Calculated properties

O vacancy–NH complex near the amorphous SiO$_2$/amorphous InGaZnO$_4$ interface (model 2), at a depth of 2.3 Å in amorphous InGaZnO$_4$ from interface 1; HSE06 (remark: one site in one model; the passivant doesn't stay bonded at the defect; this method missed its lab check); isotropic N-14 hyperfine coupling constant of the atom with the largest spin density, charge state +3: 21.4 MHz